Simulation summary

Compound  Method  Interface separation energy [J/m²]  Shortest nearest-neighbour distance across the interface [Å]  Interface dipole potential step ΔV [eV]
P41212 SiO2(001) on Cmcm CaPtO3(110)  r2SCAN+rVV10  2.34  1.61  0.17